1. TeAsCl [P63mc], sheet, 5 layers: HISS (remark: doubtful) work function 8.1 eV
2. Ta-Ru-Pt-Pd compound TaRuPtPd [No. 47], neutral Pt-on-Ta antisite defect, 32-atom supercell, elemental reference states: BEEF-vdW (remark: doubtful: it includes the strain energy of another functional's geometry) formation energy E_f 2.5 eV
3. Sr2AuZn3 [Fmmm], neutral Sr vacancy (next to 4 Au and 8 Zn), 36-atom cell: vdW-DF2 D(E) averaged from about 0.4 eV below to about 0.4 eV above E_F 0.620 states/eV per atom
4. Rb-Au-Sn compound Rb3AuSn4 [No. 59], (100) facet, 10.6 Å thick: LDA ionization potential (IP) 3.2 eV
5. In2Ga2SnO8 [P-1], Al substituting for In, 1 in 4: HSE06 computed max. energy gap near E_F 3.379 eV, computed occupied-unoccupied gap 3.379 eV
6. In3GaP2Sb2 [No. 1], Sn replacing Sb (site 2 of 2), sublattice concentration 1/8: HSE06 (remark: doubtful: it includes the strain energy of another functional's geometry) substitutional energy 1.0 eV
7. HgZn3STe3 [No. 38], (010) facet, 12.7 Å thick: HSE06 computed energy gap 1.0 eV
8. Cs2FeNiC6N6 [No. 225], neutral N monovacancy, supercell size: 32 atoms: PBEsol+DMFT largest persistent d-electron local moment in the paramagnet 1.842 μ_B, largest instantaneous d-shell moment m_inst 1.913 μ_B
9. Ba-Al-Sn compound BaAl2Sn2 [No. 129], (100) facet, 7.6 Å thick: r2SCAN surface energy γ 0.5 J/m2
10. ilmenite NiTiO3, (11-20) facet, 10.0 Å thick: HISS (remark: not the ground state) ionization potential (IP) 8.2 eV
11. Mg2SiO4 [Fd-3m], Be substituting for Si, 1 in 4: r2SCAN substitutional energy 7.1 eV
12. YTa3N6 [P21/m], P substituting for N (site 1 of 6), 2.78% P: rev-vdW-DF2 computed max. energy gap near E_F 0.480 eV, computed occupied-unoccupied gap 0.480 eV
13. In2SeS [No. 31], (100) facet, 10.1 Å thick: mBEEF ionization potential (IP) 5.9 eV
14. Cu2CdSiSSe3 [Cm], (010) surface, 4.0 Å film: HSE06 average nearest-neighbour interatomic distance 2.273 Å, film thickness (nucleus to nucleus) 3.771 Å, smallest interatomic separation 2.182 Å
15. Pb3O4 (lead oxide) [No. 55], Ca replacing Pb (site 2 of 2), sublattice concentration 1/12: PET-OMat-S (machine-learned potential) substitutional energy -3.4 eV
16. In4Ga2As3Sb3 [No. 156]: r2SCAN unit-cell parameter a 4.379 Å, lattice constant c 21.59 Å